LaCl3(10-10), reaction La* + 3 Cl* + DME(g) → La vacancy + LaCl3(DME)(g) (DME = 1,2-dimethoxyethane) at a top La atom (originally bonded to 8 Cl), 1.96 nm² cell by rev-vdW-DF2//r2SCAN+rVV10 (remark: not checked against measurements) -> overall energy of reaction per atom etched 2.78 eV
Bi at the coincidence heterointerface of Cu(111) on Si-terminated 3C-SiC(111), optimal segregation site, A = 0.72 nm² per solute, coincidence lattice of 13:9 surface meshes, azimuthal rotation 13.9°, SiC strained by -1.4% and -1.4% by r2SCAN (remark: an idealized interface, with no sites tried inside the SiC) -> closest Bi-Si separation at the solute atom 2.57 Å, closest Bi-Cu separation at the solute atom 2.65 Å, closest Bi-C separation at the solute atom 3.45 Å, Bader charge on the Bi solute atom -0.10 e, Hirshfeld-partitioned magnetic moment of solute Bi 0.00 μ_B, Voronoi cell volume of the Bi solute 14.6 Å^3
ferroelectric orthorhombic hafnia, Y–H defect pair (Y_Hf–H_i), defect charge +1, electron spin 1/2, point symmetry ~C1 by DD-PBE0 on HSE06 geometries (remark: the electron may be partly the host's own) -> total spin population on the H atoms 0.00 electrons, total spin population on the Hf atoms -0.03 electrons, total spin population on the O atoms 1.04 electrons, total spin population on the Y atoms 0.00 electrons
W_6 cluster on an h-BN monolayer, lowest-energy non-flat-lying structure by r2SCAN+rVV10 (remark: the program warned about an electronic state) -> Bader net charge on the supported cluster (positive = electron-deficient) 0.80 e, net Hirshfeld spin moment of the cluster 1.8 μ_B, cluster–substrate binding energy excluding the relaxation of the detached cluster (positive = bound) 2.66 eV